First-principles data

BaSrNiVO6 in F-43m; AM05; volume per atom 11 Å³/atom
ordered InGaSn<sub>0.5</sub>Ge<sub>0.5</sub>Se<sub>3</sub> in Amm2, No. 38, +2.25% biaxial strain parallel to (001); PBEsol; volume per atom 24 Å³/atom
Ba2Pd3As3 in Immm; PBEsol; volume per atom 22 Å³/atom
CsTl<sub>2</sub>TaSe<sub>4</sub> in I-42m, No. 121; PET-OMat-S (machine-learned potential); elastic constant C<sub>44</sub> 2.26 GPa; Poisson's ratio from the Hill-averaged bulk and shear moduli 0.349; polycrystalline P-wave velocity 1.955 km s⁻¹; v<sub>t</sub> (polycrystal) 0.942 km s⁻¹; Debye temperature from elastic constants 95.07 K